Compound; Symmetry; System; Method; Remark; Electron effective mass [electron masses]
Sb₄TeSe₃Cl₄; P3m1; biaxial ε∥ = -0.8%, (0001) plane; rVV10; -; 0.22
BeNa₂SiTeSe₃; P1; -; DFT-PBEsol; doubtful; 0.98
Al₆Se₅S; P3m1; biaxial ε∥ = -1.5%, (0001) plane; r2SCAN+D3(BJ); -; 0.50
KBaBi; F4̄3m; -; DFT (r2SCAN); -; 0.21
C₁₃H₁₆Ru; P2₁2₁2₁; P = 4 GPa; vdW-DF-cx; -; 4.00
Xe; Fm3̄m; -; PBEsol+D3; -; 0.36
RbSeO2F; P21/m; -; DFT-PBEsol; doubtful; 1.07
C₂H₆Zn; P2₁/c; P = 2 GPa; rVV10; -; 1.24
RbBaP; F4̄3m; -; DFT (LDA); -; 0.25
Hf₄ZrS₆Se₄; P3m1; P = 1 GPa; HLE16; -; 0.74
CaPbP2O8; C2/c; -; DFT-PBEsol; -; 1.00
AgTaO₃; Pm3̄m; -; BLYP; -; 0.35